Calculated properties

According to HSE06 ΔSCF on r²SCAN+rVV10 geometries, a C atom (in C4H12NSi; bonded to 3 H and Si; one of 2 alike) of the adsorbed product of the step O-H* + SiMe2(NMe2)2 → O-SiMe2(NMe2)* + HNMe2 on OH-terminated amorphous SiO₂ (4.1 OH nm⁻²) (surface concentration Γ = 0.69 nm⁻²) (remark: not checked against measurements; one small patch, and a learned potential made the glass; the surface is metastable, as it has a lower form; the product may have lower forms) has a C 1s photoemission peak shift on the binding-energy scale, taking C coordinated to 3 H and one Si in vapor-phase SiMe2(NMe2)2 as zero of 0.41 eV.